First-principles data

cubic GdNi$_{2}$Sn in Fm$\bar{3}$m by r²SCAN (remark: the magnetic order is undecided) → maximum local moment m$_{max}$ 7.03 μB, spontaneous magnetization 0.00 T, modulus of the electron spin polarization P(E$_{F}$) 0.00 %, FM stabilisation energy against the most favourable competing order -2 meV per magnetic atom
cubic Sc$_{16}$PdCu$_{32}$Ga$_{15}$ in Im$\bar{3}$m by r²SCAN → bulk modulus 120 GPa
triclinic Pd$_{4}$Ge in P$\bar{1}$, Cl$_\text{i}$ by r²SCAN → change in total magnetization of the cell upon insertion of one Cl atom 0.00 μB
orthorhombic Cu$_{2}$SiTeS$_{2}$ in Imm2 by r2SCAN+rVV10 → bulk modulus 79 GPa